| Crystal | System | Theory | Remark | ΔE_rxn (species adsorbed separately) [eV] |
|---|---|---|---|---|
| reaction Ru(MeCp)* + H* → Ru* + MeCpH* on Ru(0001) | MeCpH: 1-methylcyclopentadiene | RPBE//rev-vdW-DF2 | this method puts whole depositions too far uphill | 1.32 |
| surface reaction Al(CH3)F_ads → Al(CH3)_ads + F_ads on CoAl(110), Al/Co termination | - | rev-vdW-DF2 | this method puts whole depositions too far uphill | 0.53 |